Simulation summary

Crystal, Theory, Remark, Result
amorphous Al38Hf33Si29 oxide, r2SCAN+rVV10, a learned potential made the glass, volumetric mass density 5.143 g/cm^3; Young's modulus E 119 GPa; average cation coordination 4.94; average bond length 1.889 Å; E_form -3.29 eV atom⁻¹
amorphous (BaO)0.23(TeO2)0.77, r2SCAN+rVV10, a learned potential made the glass, volumetric mass density 5.433 g/cm^3; Young's modulus E 35.8 GPa; average cation coordination 4.85; average bond length 2.279 Å; E_form -1.53 eV atom⁻¹
amorphous Si36Se21S43, r²SCAN, a learned potential made the glass, DC dielectric constant 5.64
amorphous (Al2O3)0.362(B2O3)0.362(SiO2)0.276, r²SCAN, a learned potential made the glass, DC dielectric constant 5.37
amorphous Ge30Sb13As12Te45, r2SCAN+rVV10, a learned potential made the glass, volumetric mass density 5.514 g/cm^3; Young's modulus E 26.8 GPa; average number of nearest neighbors per atom 2.89; average bond length 2.691 Å; E_form 0.0602 eV atom⁻¹
amorphous (Ga2O3)0.31(In2O3)0.24(ZrO2)0.45, r2SCAN with HSE06's shift, a learned potential made the glass, refractive index (633 nm) 2.032
amorphous La0.35Te0.65Ox, r2SCAN+rVV10, a learned potential made the glass, volumetric mass density 5.515 g/cm^3; Young's modulus E 40.6 GPa; average cation coordination 4.98; average bond length 2.240 Å; E_form -2.01 eV atom⁻¹
amorphous Y37Ti31Hf19Si13 oxide, r²SCAN, a learned potential made the glass, DC dielectric constant 18.0